Computed values

Compound, Space group, Case, Functional, Calculated band gap [eV]
potassium indium iodide KInI₃, "R3, no. 146", -, r²SCAN0, 2.26
scandium gallium aluminum nitride ScGaAlN₃, "P3m1, no. 156", +5.4% shear strain between [0001] and [11-20], DFT-HSE06, 2.41
ZrRuMnAl intermetallic, "F4̄3m, no. 216", +0.8% uniaxial strain along [001], PBEsol+DMFT, 0.00
magnesium niobium oxide Mg₃NbO₄, "Cmmm, no. 65", -, PBEsol+DMFT, 0.00
Co₃AuIn₅Sn₃ intermetallic, "Cm, no. 8", -, DFT-HSE06, 0.00
zirconium manganese gallium silicide ZrMn₆GaSi₅, "P6̄m2, no. 187", -, DFT-HSE06, 0.00
GeSi₇, "R3̄m, no. 166", -, DFT-HSE06, 0.00
SrPtSn intermetallic, "P2₁3, no. 198", -, AM05, 0.00
Sc2ZrNiCu2Al3, Amm2, +0.75% biaxial strain in the (100) plane, DFT-HSE06, 0.00
yttrium iron carbide Y₂FeC, "Immm, no. 71", spins alternating (110) planes, AM05, 0.00
Cu2ZnGeTe4, C2, -, DFT (LDA), 0.00
Sr4AgCu3, Pmm2, +1% uniaxial strain along [100], BEEF-vdW, 0.00
Sn4Si3, R3m, -, DFT-HSE06, 0.00
Zr₂CrAg intermetallic, "P4/mmm, no. 123", "+2% biaxial strain in the (001) plane, other dimensions held", DFT-r2SCAN, 0.00
Au2SiSe3, Cmc21, on the lattice of Ag2SiSe3, DFT-PBEsol, 1.10
C₄H₂₀B₄Cl₂N₂O₆, "P1̄, no. 2", -, DD-RSH-CAM, 8.29